Simulation summary

Task: estimate the HSE06+D3 result for Se3S (space group P1).
Answer: average volume per atom 30.8 A^3/atom